Q: What does r²SCAN+rVV10 and r²SCAN give for SrLa2Se4 in I-42d (remark: signs depend on the cell's orientation)?
A: The piezoelectric stress constant (e14) is -0.29 C m⁻² and the piezoelectric stress constant (e36) is -0.22 C m⁻².